First-principles data

r2SCAN predicts that AlTc3O12 [#161] has a me* (DOS) of 9.0 mₑ, a conduction-band effective DOS at 300 K of 6.7e+20 cm^-3, an energy separation to the next conduction band of 0.00 eV, a hole effective mass of 9.0 mₑ, a m*_DOS,h of 15 mₑ and a 300 K effective density of valence-band states NV of 1.4e+21 cm^-3. r2SCAN gives Pd3Se8 [R-3] a free-carrier plasma frequency of 2.85 eV, an RMS Fermi velocity of 3.34 ×10⁵ m/s, an electrical resistivity times electron MFP of 23.4 ×10⁻¹⁶ Ω m², a lowest plasma frequency ωp of 2.76 eV, a largest intraband plasma frequency of 2.89 eV and a ρ0λ along the best axis of 22.7 ×10⁻¹⁶ Ω m².